Computed values

According to r2SCAN+rVV10, the removal of one surface atom as Mo(g) on bare Mo(100) following fluorine adsorption, 5.1 × 10¹⁴ cm⁻² F added (lateral cell area of 0.79 nm²) (remark: not checked against measurements; an upper bound; r2SCAN+rVV10's magnetism here may be an artefact) has a minimum removal energy over the sites sampled, any ligands coming from the surface of 6.26 eV. At the r2SCAN+rVV10 level, the removal of one surface atom as SiBr2(g) on H-passivated Si(111) (one H per top Si atom) in which 2.6 H/nm² have been swapped for Br (lateral cell area of 1.15 nm²) (remark: not checked against measurements; an upper bound) shows a minimum removal energy over the sites sampled, any ligands coming from the surface of 6.71 eV.